DFT results

diamond cubic elemental silicon (Fd-3m, #227), complex of a substitutional Ga atom and a substitutional In atom, charge -1, spin 1/2, about C3v symmetry, nucleus: Si with 4 Si at 2.35 to 2.36 Å, 7.94 Å from the atom with the most spin, mean of 3 alike by HSE06 (remark: the isotropic part lacks core polarization) -> smallest-magnitude principal value of the ²⁹Si hyperfine tensor -6.87 MHz, ²⁹Si hyperfine parameter A_2 (principal values ordered by magnitude) -7.15 MHz, ²⁹Si principal hyperfine coupling constant of largest magnitude -11.5 MHz
4H-carborundum, complex of substitutional O on the C site and substitutional O on the C site, 4H polytype, charge -1, spin 1/2, on the hexagonal site of C and the hexagonal site of C, about C1 symmetry, nucleus: Si with 3 C at 1.94 to 1.98 Å and 1 Si at 2.35 Å, 2.9 Å from the atom with the most spin by HSE06 (remark: the isotropic part lacks core polarization) -> smallest-magnitude principal value of the ²⁹Si hyperfine tensor 0.69 MHz, ²⁹Si hyperfine parameter A_2 (principal values ordered by magnitude) 1.94 MHz, ²⁹Si principal hyperfine coupling constant of largest magnitude -22.3 MHz
orthorhombic disilicon dinitride oxide (Cmc2_1, #36), complex of N on the O site and an O vacancy, charge +2, spin 1/2, about Cs symmetry, nucleus: Si with 4 N at 1.68 to 1.75 Å, 1.68 Å from the atom with the most spin, mean of 2 alike by HSE06 (remark: the isotropic part lacks core polarization) -> smallest-magnitude principal value of the ²⁹Si hyperfine tensor 31.9 MHz, ²⁹Si hyperfine parameter A_2 (principal values ordered by magnitude) 34.7 MHz, ²⁹Si principal hyperfine coupling constant of largest magnitude 35.5 MHz
β-trisilicon tetranitride, substitutional Mn on the Si site, charge +1, spin 1, about Cs symmetry, nucleus: Si with 4 N at 1.72 to 1.75 Å, 2.95 Å from the atom with the most spin, mean of 2 alike by HSE06 (remark: the isotropic part lacks core polarization) -> smallest-magnitude principal value of the ²⁹Si hyperfine tensor -6.50 MHz, ²⁹Si hyperfine parameter A_2 (principal values ordered by magnitude) -6.65 MHz, ²⁹Si principal hyperfine coupling constant of largest magnitude -9.80 MHz
quartz (silicon(IV) oxide) (P3_221, #154), substitutional Be on the Si site, charge -1, spin 1/2, about C1 symmetry, nucleus: Si with 4 O at 1.61 to 1.62 Å, 4.25 Å from the atom with the most spin by HSE06 (remark: the isotropic part lacks core polarization) -> smallest-magnitude principal value of the ²⁹Si hyperfine tensor -1.59 MHz, ²⁹Si hyperfine parameter A_2 (principal values ordered by magnitude) -1.61 MHz, ²⁹Si principal hyperfine coupling constant of largest magnitude -2.70 MHz